1. monoclinic hafnium(IV) oxide, S substitutional on O, at the O site with 3 Hf neighbors (average distance 2.08 Å), spin moment 1 μB in the +3 charge state and 0 μB in the +2 charge state: DD-r²SCAN (remark: it has rearranged away from the named sites; one charge is never the lowest (negative U); the host also self-traps holes; such values missed their lab check) Eem for hole capture at q = +2 (vertical, if radiative) 0.08 eV, E_opt (vertical), hole photoionization to the valence band from charge +3 2.92 eV